With DFT-LDA, we obtain for F substituting for O in a sheet of H2P2ZrO6 (1 in 18) (remark: doubtful: the moment doesn't fit the electron count, so bands are partly filled on this k-mesh) a calculated widest gap in the density of states around E_F of 4.208 eV and a calculated HOMO-LUMO gap of 0.000 eV.
Calculations on Rb₄AuICl₂ (space group P2/m, monoclinic) with HISS yield a calculated widest gap in the density of states around E_F of 3.796 eV and a calculated HOMO-LUMO gap of 3.796 eV.